Simulation summary

r2SCAN+rVV10 predicts that tetragonal Cu3 Gd2 Li15 (P4/mmm) (remark: the magnetic order is undecided) has a net moment of 0.74 μB per atom.
DFT (r2SCAN) predicts that orthorhombic B4 F2 O5 (Pnma) has a net moment of 0.00 μB per atom.
hybrid DFT (HSE06) predicts that orthorhombic sodium bismuth fluoride (Pmn2_1) has a net moment of 0.00 μB per atom.
DFT (r2SCAN) gives orthorhombic Al3 Si3 Yb2 (Amm2) a net moment of 0.00 μB per atom.
DFT (r2SCAN) gives hexagonal Co2 Cu3 Gd1 (P6/mmm) a net moment of 0.79 μB per atom. In the lab, Co2 Cu3 Gd1 (phase not stated) shows a saturation moment per atom of 0.733 μB (4.2 K).
DFT (r2SCAN) gives monoclinic C2 Hf1 Ti2 (C2/m) a net moment of 0.00 μB per atom.
DFT (PBE) predicts that rhombohedral B2 La1 O6 Sc1 (R-3c) has a net moment of 0.00 μB per atom.
DFT (r2SCAN) predicts that triclinic B1 Na1 O6 Si2 (P-1) has a net moment of 0.00 μB per atom.